Task: estimate the r2SCAN molecular dynamics result for the recoil ejection of SiF from the surface of Si(100)-(2×1), with one H on each dimer atom, then modified (H replaced by F: 6.8 per nm²) (kick along the outward normal to the group SiF as a whole, which has 3 Si-Si bonds to the surface and whose Si lies 1.51 Å below the highest atom, 1.18 nm² cell at 0 K, one trajectory after a recoil of 8.461 eV).
Answer: force pulling the SiF back (at 9.01 fs) 3.46 eV/Å, force pulling the SiF back (at 18.86 fs) 4.64 eV/Å, force pulling the SiF back (at 30.74 fs) 2.26 eV/Å, force pulling the SiF back (at 45.5 fs) 1.12 eV/Å, force pulling the SiF back (at 61.26 fs) 1.09 eV/Å and force pulling the SiF back (at 81.16 fs) 0.96 eV/Å